DFT results

Formula	System	Method	Remark	Result
Zn2SnO4 (P4122) with 12.5% Si substitution for Zn (3.1×10²¹ cm⁻³)	periodic array of neutral dopants, site beside 4 O, at the undoped r2SCAN lattice, second-lowest competing form, moved to the site beside 6 O, site symmetry 2	DFT-r2SCAN	not checked against measurements	energy difference from the preferred form (site symmetry 1) 0.54 eV; average Si nearest-neighbor distance 1.834 angstrom; shortest nearest-neighbour bond length at the silicon atom 1.785 angstrom; d_max(Si–NN) 1.877 angstrom; Si off-centering distance 0.09 angstrom
Zn2SnO4 (P4122) with 12.5% Zr substitution for Zn (3.1×10²¹ cm⁻³)	periodic array of neutral dopants, site beside 4 O, at the undoped r2SCAN lattice, second-lowest competing form, site symmetry 2	DFT-r2SCAN	not checked against measurements	energy difference from the preferred form (site symmetry 1) 0.72 eV; average Zr nearest-neighbor distance 1.979 angstrom; shortest nearest-neighbour bond length at the zirconium atom 1.959 angstrom; d_max(Zr–NN) 1.999 angstrom; Zr off-centering distance 0.03 angstrom
MgZnO2 (Pmc21) with W on 6.25% of the Zn sites (1.3×10²¹ cm⁻³)	ordered alloy, periodic array of neutral dopants, at the undoped r2SCAN lattice, second-lowest competing form, site symmetry 1	DFT-r2SCAN	not checked against measurements	energy difference from the preferred form (site symmetry 1) 0.24 eV; average W nearest-neighbor distance 2.025 angstrom; shortest nearest-neighbour bond length at the tungsten atom 1.937 angstrom; d_max(W–NN) 2.259 angstrom; W off-centering distance 0.35 angstrom; spin magnetic moment per dopant atom 2.9 Bohr magnetons
Mo_Mg-doped MgZnO2 (Pmc21) at 6.25% site fraction, 1.3×10²¹ Mo/cm³	ordered alloy, periodic array of neutral dopants, at the undoped r2SCAN lattice, second-lowest competing form, site symmetry 1	DFT-r2SCAN	not checked against measurements	energy difference from the preferred form (site symmetry 1) 0.11 eV; average Mo nearest-neighbor distance 2.030 angstrom; shortest nearest-neighbour bond length at the molybdenum atom 1.890 angstrom; d_max(Mo–NN) 2.324 angstrom; Mo off-centering distance 0.34 angstrom; spin magnetic moment per dopant atom 2 Bohr magnetons